| Crystal | Case | Functional | Remark | Initial-state O 1s binding-energy shift (relative to its element's mean in the defect-free film) [eV] | Initial-state O 1s binding-energy shift (relative to the same atom without the defect) [eV] |
|---|---|---|---|---|---|
| amorphous Ga-Zn oxide (Ga:Zn = 1:5) | O atom (bonded to 1 Ga and 3 Zn; 2.46 Å from the defect) at interstitial H (charge -1; as H on metal; nearest metals Zn at 1.6 Å, Ga at 1.7 Å, Ga at 3.1 Å, Zn at 3.2 Å and Zn at 3.4 Å) | r²SCAN | not checked against measurements; a learned potential made the glass; usually not the lowest form at this charge; without the cell's charged background, about 0.2 eV higher per unit of positive charge; with the core hole its sign may differ | 0.10 | -0.69 |
| amorphous phase of In-Ga-Zn-O with 1:2:1 cation stoichiometry | O atom (bonded to 1 In and 2 Ga; 3.52 Å from the defect) at interstitial H (charge +1; as a hydroxyl; nearest metals Ga at 2.4 Å, Ga at 2.4 Å, Zn at 2.6 Å, Zn at 2.7 Å and In at 2.8 Å) | r²SCAN | not checked against measurements; a learned potential made the glass; without the cell's charged background, about 0.2 eV higher per unit of positive charge; with the core hole its sign may differ | 0.10 | 0.11 |
| In-Ga-O in the amorphous phase (In:Ga at. ratio 3:1) | O atom (bonded to 2 In and 1 Ga; 2.67 Å from the defect) at interstitial H (charge -1; as H on metal; nearest metals In at 1.8 Å, Ga at 2.1 Å, In at 2.7 Å, In at 2.9 Å and In at 3.3 Å) | r²SCAN | not checked against measurements; a learned potential made the glass; usually not the lowest form at this charge; without the cell's charged background, about 0.2 eV higher per unit of positive charge; with the core hole its sign may differ | 0.16 | -0.24 |
| amorphous phase of In-Ga-Zn-O with 4:1:1 cation stoichiometry | O atom (bonded to 4 In; to 3 In without the defect; 3.37 Å from the defect) at interstitial H (charge -1; as a hydroxyl; nearest metals In at 2.5 Å, In at 2.7 Å, In at 2.8 Å, In at 3.2 Å and In at 3.3 Å) | r²SCAN | not checked against measurements; a learned potential made the glass; metals trap two of the electrons, and in HSE06 such forms are almost never as stable as charge +1; includes a lasting rearrangement of the glass; without the cell's charged background, about 0.2 eV higher per unit of positive charge; with the core hole its sign may differ | 0.04 | -0.05 |
| amorphous Ga2O3 (a-Ga2O3) | O atom (bonded to 3 Ga; 3.70 Å from the defect) at an O vacancy (charge +2; the missing O was bonded to 3 Ga; nearest metals Ga at 1.9 Å, Ga at 2.1 Å, Ga at 2.4 Å, Ga at 3.5 Å and Ga at 3.5 Å) | r²SCAN | not checked against measurements; a learned potential made the glass; without the cell's charged background, about 0.2 eV higher per unit of positive charge; with the core hole its sign may differ | 0.12 | 0.11 |
| In-Ga-O in the amorphous phase (In:Ga at. ratio 2:1) | O atom (bonded to 1 In and 2 Ga; 2.45 Å from the defect) at an O vacancy holding two H (charge 0; as two H on metals; the missing O was bonded to 2 In and 2 Ga; nearest metals In at 1.9 Å, Ga at 2.1 Å, In at 2.1 Å, Ga at 2.9 Å and Ga at 3.4 Å) | r²SCAN | not checked against measurements; a learned potential made the glass; includes a lasting rearrangement of the glass; with the core hole its sign may differ | -0.16 | -0.32 |
| Ga-Zn-O in the amorphous phase (Ga:Zn at. ratio 1:2) | O atom (bonded to 1 Ga and 3 Zn; 3.49 Å from the defect) at an O vacancy (charge +2; the missing O was bonded to 2 Ga and 1 Zn; nearest metals Zn at 2.8 Å, Ga at 2.9 Å, Ga at 3.0 Å, Zn at 3.0 Å and Ga at 3.3 Å) | r²SCAN | not checked against measurements; a learned potential made the glass; includes a lasting rearrangement of the glass; without the cell's charged background, about 0.2 eV higher per unit of positive charge; with the core hole its sign may differ | 0.23 | 0.26 |
| amorphous phase of In-Ga-Zn-O with 5:1:3 cation stoichiometry | O atom (bonded to 2 In and 2 Zn; 3.67 Å from the defect) at an O vacancy (charge 0; the missing O was bonded to 2 In and 2 Zn; nearest metals Zn at 1.5 Å, In at 1.9 Å, In at 2.0 Å, Zn at 2.9 Å and Zn at 3.5 Å) | r²SCAN | not checked against measurements; a learned potential made the glass; the structure isn't a minimum in HSE06; with the core hole its sign may differ | -0.07 | 0.02 |
| In-Ga-O in the amorphous phase (In:Ga at. ratio 1:5) | O atom (bonded to 1 In and 2 Ga; 2.98 Å from the defect) at an O vacancy holding two H (charge 0; as two H on metals; the missing O was bonded to 1 In and 2 Ga; nearest metals Ga at 2.0 Å, In at 2.0 Å, Ga at 2.4 Å, Ga at 3.0 Å and Ga at 3.2 Å) | r²SCAN | not checked against measurements; a learned potential made the glass; with the core hole its sign may differ | 0.34 | 0.00 |
| amorphous phase of In-Ga-Zn-O with 3:2:1 cation stoichiometry | O atom (bonded to 2 In and 1 Ga; to 3 In and 1 Ga without the defect; 3.14 Å from the defect) at an O vacancy holding one H (charge -1; as H on metal; the missing O was bonded to 4 In; nearest metals In at 1.9 Å, In at 2.1 Å, In at 2.4 Å, In at 2.9 Å and Ga at 3.5 Å) | r²SCAN | not checked against measurements; a learned potential made the glass; it may ionize in a larger cell; metals trap two of the electrons, and in HSE06 such forms are almost never as stable as charge +1; without the cell's charged background, about 0.2 eV higher per unit of positive charge; with the core hole its sign may differ | -0.49 | -0.06 |
| amorphous In-Ga-Zn oxide (In:Ga:Zn = 1:1:4) | O atom (bonded to 1 In and 2 Ga; 2.86 Å from the defect) at an O vacancy with one H 3.0 Å away (charge -1; as H on metal; the missing O was bonded to 1 In and 2 Zn; the metals nearest to the vacant site are In at 1.5 Å, Zn at 1.7 Å, Zn at 2.6 Å, Ga at 3.1 Å and Zn at 3.1 Å) | r²SCAN | not checked against measurements; a learned potential made the glass; metals trap two of the electrons, and in HSE06 such forms are almost never as stable as charge +1; without the cell's charged background, about 0.2 eV higher per unit of positive charge; with the core hole its sign may differ | -0.06 | 0.05 |
| Ga-Zn-O in the amorphous phase (Ga:Zn at. ratio 5:1) | O atom (bonded to 3 Ga; 3.04 Å from the defect) at interstitial H (charge -1; as a hydroxyl; nearest metals Ga at 2.3 Å, Ga at 2.6 Å, Ga at 2.7 Å, Zn at 3.0 Å and Ga at 3.2 Å) | r²SCAN | not checked against measurements; a learned potential made the glass; metals trap two of the electrons; includes a lasting rearrangement of the glass; without the cell's charged background, about 0.2 eV higher per unit of positive charge; with the core hole its sign may differ | -0.24 | 0.06 |
| In-Zn-O in the amorphous phase (In:Zn at. ratio 5:1) | O atom (bonded to 4 In; 3.32 Å from the defect) at interstitial H (charge -1; as H on metal; nearest metals In at 1.8 Å, In at 2.1 Å, In at 2.8 Å, In at 3.1 Å and In at 3.2 Å) | r²SCAN | not checked against measurements; a learned potential made the glass; usually not the lowest form at this charge; without the cell's charged background, about 0.2 eV higher per unit of positive charge; with the core hole its sign may differ | 0.06 | -0.08 |
| In-Zn-O in the amorphous phase (In:Zn at. ratio 1:3) | O atom (bonded to 5 Zn; 2.49 Å from the defect) at interstitial H (charge +1; as a hydroxyl; nearest metals Zn at 2.2 Å, Zn at 2.3 Å, Zn at 2.5 Å, Zn at 2.7 Å and Zn at 2.7 Å) | r²SCAN | not checked against measurements; a learned potential made the glass; without the cell's charged background, about 0.2 eV higher per unit of positive charge; with the core hole its sign may differ | 0.12 | 0.17 |
| amorphous phase of In-Ga-Zn-O with 10:1:1 cation stoichiometry | O atom (bonded to 3 In and 1 Ga; 2.75 Å from the defect) at an O vacancy with one H 2.5 Å away (charge -1; as H on metal; the missing O was bonded to 3 In and 1 Ga; the metals nearest to the vacant site are Ga at 1.6 Å, In at 2.1 Å, In at 2.2 Å, In at 2.4 Å and In at 3.6 Å) | r²SCAN | not checked against measurements; a learned potential made the glass; the structure isn't a minimum in HSE06; metals trap two of the electrons, and in HSE06 such forms are almost never as stable as charge +1; without the cell's charged background, about 0.2 eV higher per unit of positive charge; with the core hole its sign may differ | 0.22 | 0.16 |
| In-Zn-O in the amorphous phase (In:Zn at. ratio 1:5) | O atom (bonded to 3 Zn; 1.62 Å from the defect) at interstitial H (charge -1; as a hydroxyl; nearest metals Zn at 2.5 Å, Zn at 2.5 Å, Zn at 2.5 Å, Zn at 2.6 Å and Zn at 3.1 Å) | r²SCAN | not checked against measurements; a learned potential made the glass; it may ionize in a larger cell; metals trap two of the electrons, and in HSE06 such forms are almost never as stable as charge +1; without the cell's charged background, about 0.2 eV higher per unit of positive charge; with the core hole its sign may differ | -0.56 | 0.12 |
| amorphous phase of In-Ga-Zn-O with 2:3:1 cation stoichiometry | O atom (bonded to 2 Ga and 1 Zn; to 2 Ga and 2 Zn without the defect; 2.71 Å from the defect) at interstitial H (charge -1; as H on metal; nearest metals Ga at 1.7 Å, Zn at 1.8 Å, Ga at 2.7 Å, Ga at 3.1 Å and In at 3.2 Å) | r²SCAN | not checked against measurements; a learned potential made the glass; usually not the lowest form at this charge; without the cell's charged background, about 0.2 eV higher per unit of positive charge; with the core hole its sign may differ | 0.01 | -0.25 |
| amorphous In-Ga-Zn oxide (In:Ga:Zn = 2:1:3) | O atom (neighbours Ga at 1.92 Å (which has 4 O), In at 2.24 Å (5 O), In at 2.24 Å (6 O), In at 2.27 Å (6 O); 1.68 Å from the defect) at an O vacancy with one H 3.7 Å away (charge +1; as H on metal; the missing O was bonded to 3 In and 2 Zn; the metals nearest to the vacant site are Zn at 2.2 Å, In at 2.2 Å, In at 2.3 Å, In at 2.5 Å and Zn at 2.5 Å) | r²SCAN | not checked against measurements; a learned potential made the glass; without the cell's charged background, about 0.2 eV higher per unit of positive charge; with the core hole its sign may differ | 0.18 | 0.40 |
| In-Ga-O in the amorphous phase (In:Ga at. ratio 1:2) | O atom (bonded to 1 In and 3 Ga; 3.03 Å from the defect) at interstitial H (charge +1; as a hydroxyl; nearest metals Ga at 2.5 Å, In at 2.9 Å, In at 2.9 Å, Ga at 3.0 Å and Ga at 3.2 Å) | r²SCAN | not checked against measurements; a learned potential made the glass; the structure isn't a minimum in HSE06; without the cell's charged background, about 0.2 eV higher per unit of positive charge; with the core hole its sign may differ | 0.10 | 0.10 |
| In-Zn-O in the amorphous phase (In:Zn at. ratio 2:1) | O atom (bonded to 3 In and 1 Zn; 2.85 Å from the defect) at an O vacancy (charge 0; the missing O was bonded to 3 In; nearest metals In at 1.6 Å, In at 2.0 Å, In at 2.1 Å, Zn at 3.6 Å and Zn at 3.6 Å) | r²SCAN | not checked against measurements; a learned potential made the glass; with the core hole its sign may differ | 0.01 | 0.05 |
| amorphous In-Ga oxide (In:Ga = 1:1) | O atom (bonded to 1 In and 2 Ga; 2.72 Å from the defect) at an O vacancy with one H 2.5 Å away (charge -1; as H on metal; the missing O was bonded to 3 In; the metals nearest to the vacant site are In at 1.6 Å, In at 1.9 Å, In at 2.2 Å, Ga at 3.2 Å and In at 3.5 Å) | r²SCAN | not checked against measurements; a learned potential made the glass; metals trap two of the electrons, and in HSE06 such forms are almost never as stable as charge +1; without the cell's charged background, about 0.2 eV higher per unit of positive charge; with the core hole its sign may differ | 0.48 | 0.10 |
| amorphous phase of In-Ga-Zn-O with 1:4:1 cation stoichiometry | O atom (of a hydroxyl; neighbours Zn at 2.09 Å (which has 4 O), In at 2.13 Å (5 O), Zn at 2.22 Å (5 O); H at 1.041 Å; 1.04 Å from the defect) at interstitial H (charge -1; as a hydroxyl; nearest metals Zn at 2.4 Å, Ga at 2.5 Å, In at 2.6 Å, Zn at 2.7 Å and Zn at 2.7 Å) | r²SCAN | not checked against measurements; a learned potential made the glass; it may ionize in a larger cell; metals trap two of the electrons, and in HSE06 such forms are almost never as stable as charge +1; without the cell's charged background, about 0.2 eV higher per unit of positive charge; with the core hole its sign may differ | -0.29 | -0.02 |
| amorphous phase of In-Ga-Zn-O with 1:1:2 cation stoichiometry | O atom (bonded to 2 Ga and 1 Zn; 3.39 Å from the defect) at an O vacancy holding one H (charge +1; as H on metal; the missing O was bonded to 2 Ga and 1 Zn; nearest metals Ga at 1.8 Å, Zn at 2.2 Å, Ga at 2.9 Å, Zn at 3.1 Å and Zn at 3.2 Å) | r²SCAN | not checked against measurements; a learned potential made the glass; includes a lasting rearrangement of the glass; without the cell's charged background, about 0.2 eV higher per unit of positive charge; with the core hole its sign may differ | 0.03 | 0.22 |
| Ga-Zn-O in the amorphous phase (Ga:Zn at. ratio 1:1) | O atom (neighbours Ga at 1.83 Å (which has 4 O), Zn at 1.92 Å (3 O), Zn at 1.92 Å (4 O); 2.86 Å from the defect) at an O vacancy (charge 0; the missing O was bonded to 1 Ga and 2 Zn; nearest metals Ga at 1.5 Å, Zn at 1.6 Å, Zn at 1.7 Å, Zn at 3.5 Å and Zn at 3.6 Å) | r²SCAN | not checked against measurements; a learned potential made the glass; with the core hole its sign may differ | -0.18 | 0.21 |